Calculated properties

reaction AlH2* + CuI* → AlH2I* + Cu* on Cu(111) by RPBE//rev-vdW-DF2 (remark: this method puts whole depositions too far uphill) -> ΔE_rxn (species adsorbed separately) -0.02 eV
reaction MoHCp2* → MoCp2* + H* on Mo/N-terminated β-Mo2N(001) by rev-vdW-DF2 (remark: this method puts whole depositions too far uphill) -> ΔE_rxn (species adsorbed separately) -0.16 eV
decomposition of the TaI adsorbate to Ta and I adatoms on aluminum-terminated Al3Ta(110) by RPBE//rev-vdW-DF2 (remark: this method puts whole depositions too far uphill) -> ΔE_rxn (species adsorbed separately) 0.63 eV
*SiClCH2CHCH2 → *CH2CHCH2 + *SiCl on the Si-terminated (111) facet of CoSi2 by optB88-vdW//rev-vdW-DF2 (remark: not checked against measurements) -> ΔE_rxn (species adsorbed separately) 0.23 eV